First-principles data

Mg_4 on 2D hexagonal BN (monolayer), lowest heaped or upright form by r2SCAN+rVV10 => shortest Mg-Mg internuclear distance in the cluster 3.05 angstrom, d_min to surface N 3.79 angstrom, sum of the Bader charges of the cluster atoms 0.13 e, sum of the Hirshfeld spin moments of the cluster atoms 0.0 μ_B, E_adh, frozen free-cluster reference (positive = bound) 0.39 eV